First-principles data

MgZnTe2 [R3m], (11-20) surface, 8.8 Å film
functional: HSEsol
calculated E$_g$ (direct): 2.916 eV

Ga$_4$TeSe$_3$ [P3m1, No. 156], neutral Ga self-interstitial (Ga$_{i}$), 32 atoms/cell
functional: r2SCAN+D4
remark: doubtful: the cells may differ in a second way, such as a distortion that only some of them made, so their differences needn't come from the stated change
calculated maximum gap around the Fermi energy: 0.973 eV
calculated electronic gap between occupied and empty levels: 0.000 eV

In$_5$P$_3$Sb$_2$ [R3m, No. 160], Si on the Sb site (Si$_{Sb}$) (site 2 of 2), 16.7% Si-doped
functional: GGA-PBEsol
a-axis lattice constant: 4.285 Å
c lattice constant: 53.36 Å
⟨d⟩ from the doped site to its 4 NNs: 2.540 Å
change in average atomic volume: -2.031 %

SnPtS$_4$ [P2/m, No. 10], two-dimensional crystal, 1 layer thick
functional: HSE06@PBE
VBM depth below vacuum: 6.69 eV